Ca2YNbO6 (P21/c), (111) surface; r2SCAN; surface formation energy 1.21 J m-2
LiIr3 (Imm2); r2SCAN, intrinsic part, bands filled at 300 K; r²SCAN intrinsic SHC for a spin current polarized along its flow direction 226 ħ/e S/cm; r2SCAN SHC 202 ħ/e S/cm
CdZn₃O₄ (P3m1, No. 156); HSE06; total magnetic moment per atom 0.00 μB/atom
GaSiTe (R3̄m, No. 166); r2SCAN+rVV10 with the gap of HSE06, with independent particles; maximum principal index of refraction at λ = 1550 nm 3.17
tetragonal caesium azide (I4/mcm, No. 140); HSE06, on the structure from r2SCAN, of the electrons alone, at long wavelengths; HSE06 birefringence 0.175; n (HSE06) 1.588
HoRh6Ge4 (P-6m2); r2SCAN; hyperbolic bandwidth 0.00 eV; chroma 3; color coordinate L* 76; a* 3; colour coordinate b* 0.0; lowest plasma energy Ep over electric-field directions 2.97 eV
LiBa2Sn6 (P-3m1); r2SCAN; formation energy from the elements -0.50 eV per atom
ScV₂Al₄ (I4/mmm, No. 139); r2SCAN, for the best-conducting or the mean polarisation (remark: above a zero of ε1 at 0.59 eV that is too damped to count); energy of the first plasmon for the polarisation of highest conductivity or averaged over polarisations 16.26 eV
K₂SrCdP₂ (Pmc2₁, No. 26); r2SCAN; mass density 3.48 g/cm^3; decomposition energy (negative if stable) 3 meV per atom; cohesive energy Ec 2.62 eV per atom
Mn₂FeTaO₆ (R3, No. 146); HSE06, on the structure from r2SCAN+U; ε_inf 5.03
InF3 (R-3c), (11-23) surface; r2SCAN+rVV10; surface formation energy 0.75 J m-2
CaZnGa (Imm2); r2SCAN with the coupling to phonons; electronic heat capacity coefficient calculated with r2SCAN, after any correction for spin-orbit interaction 3.06 mJ/(mol K²)